Simulation summary

Ga2BaGe2 (space group P-3m1, no. 164) by r²SCAN -> density of states within about 0.4 eV of the Fermi level 0.204 states/eV per atom
PtCo8Nb3 (space group P3m1, no. 156), Mo incorporated on the Nb sublattice (Mo_{Nb}) (next to 12 Co, 1 Nb and 3 Pt), 1 in 9 by r²SCAN (remark: not the ground state) -> density of states within about 0.4 eV of the Fermi level 1.054 states/eV per atom, spin polarisation near the Fermi level -31.55 %, net spin moment of the cell 42.49 μB, largest spin moment on one atom 1.873 μB
AlPtRuMo5 (space group Pmm2, no. 25), neutral Pt antisite on the Mo site (Pt_{Mo}) (site 3 of 3), 32-atom cell by r²SCAN -> density of states within about 0.4 eV of the Fermi level 0.690 states/eV per atom
AgAu5 (space group P4/mmm, no. 123), Cu incorporated on the Ag sublattice (Cu_{Ag}), 1 in 4 by PBEsol -> density of states within about 0.4 eV of the Fermi level 0.301 states/eV per atom
CdCu2GeSe2Te2 (space group Fmm2, no. 42), As incorporated on the Te sublattice (As_{Te}), 1 in 8 by r²SCAN+SOC -> density of states within about 0.4 eV of the Fermi level 0.268 states/eV per atom
Cu4PdSb (space group F-43m, no. 216), neutral Sb antisite on the Pd site (Sb_{Pd}), 24-atom cell by EV93 -> density of states within about 0.4 eV of the Fermi level 0.306 states/eV per atom
ordered Pt2CuIn0.5Ga0.5 (space group I4/mmm, no. 139) by SCAN -> density of states within about 0.4 eV of the Fermi level 0.244 states/eV per atom
ordered Hf2Ga0.5Al0.5N (space group P-6m2, no. 187) by r²SCAN-L -> density of states within about 0.4 eV of the Fermi level 0.326 states/eV per atom
Ta2Pd3 (space group I4/mmm), Nb substituting for Ta, 1 in 10 by r²SCAN+SOC -> density of states within about 0.4 eV of the Fermi level 0.662 states/eV per atom
LaScZn2 (space group P4/mmm) by vdW-DF3-opt2 -> density of states within about 0.4 eV of the Fermi level 0.953 states/eV per atom
L12 Fe3Pt (space group Pm-3m) by GAM -> density of states within about 0.4 eV of the Fermi level 0.972 states/eV per atom, spin polarisation near the Fermi level -77.34 %, largest spin moment on one atom 2.976 μB [measured: ordered moment = 2.7 μB (ordered fcc, for Fe)]
Ir2CaGe2 (space group I4/mmm, no. 139) by r²SCAN -> density of states within about 0.4 eV of the Fermi level 0.277 states/eV per atom